DFT results

DFT (r2SCAN) gives AcGaAlH in P3m1 a 6d orbital population per Ac atom (occupied states) of 2.1, a normalized first moment of the occupied Ac 6d projected density of states about the VBM of -2.90 eV, a 5f orbital population per Ac atom (occupied states) of 0.4, a normalized first moment of the occupied Ac 5f projected density of states about the VBM of -2.99 eV, a 4s orbital population per Ga atom (occupied states) of 1.0 and a normalized first moment of the occupied Ga 4s projected density of states about the VBM of -6.67 eV. DFT (r2SCAN) gives tetragonal Ag2AlGeS4 in I-4, #82 a modulus of the germanium nuclear quadrupole coupling e²Qq/h of 4.19 MHz, a highest zero-field quadrupole resonance frequency of the Ge nuclei of 0.698 MHz, a Vzz at the S nucleus of 7.67 ×10²¹ V/m², a (Vxx − Vyy)/Vzz at the S site of 0.71, a modulus of the sulfur nuclear quadrupole coupling e²Qq/h of 12.9 MHz and a highest zero-field quadrupole resonance frequency of the S nuclei of 6.96 MHz. DFT (r2SCAN) predicts that tetragonal Ba5In3 in P4/ncc, #130 has a Bader volume averaged over Ba sites of 38.2 Å3 and a Bader volume averaged over In sites of 59.0 Å3. DFT (r2SCAN) gives monoclinic LiNb13O33 in C2/m, #12 a hole effective mass along the b axis of 2.5 mₑ. DFT (r2SCAN) predicts that CrNi12Ge3 in P4/mmm has a Vzz at the Cr nucleus of 1.84 ×10²¹ V/m², a (Vxx − Vyy)/Vzz at the Cr site of 0.00, a modulus of the chromium nuclear quadrupole coupling e²Qq/h of 6.67 MHz and a highest zero-field quadrupole resonance frequency of the Cr nuclei of 3.33 MHz. DFT (r2SCAN) gives orthorhombic ordered CaPtAs0.5P0.5 in Pmc2_1, #26 a solar absorptance at zero transmittance of 56 %, a visible light transmittance of a 10 nm film of 26 %, a hyperbolic spectral bandwidth Δ(ħω) of 0.00 eV and a mean imaginary dielectric constant ε₂ due to interband transitions at wavelengths of 800 to 2500 nm of 5.0. DFT (r2SCAN) predicts that tetragonal Ce4PuN5 in I4/mmm, #139 has an abs(m_spin) on Ce (SOC) of 0.54 μ_B, an abs(m_spin) on Pu (SOC) of 4.15 μ_B and a total ms (with SOC) of 7.22 μB per formula unit. DFT (r2SCAN) predicts that Cu2AuGeS4 in I-42m has a shear modulus μ of 25.6 GPa, a Young's modulus of 69.6 GPa, a Poisson's ratio of 0.36, a ρ of 5.69 g/cm^3, a bulk modulus (K) of 83.2 GPa and a universal elastic anisotropy (AU) of 1.2.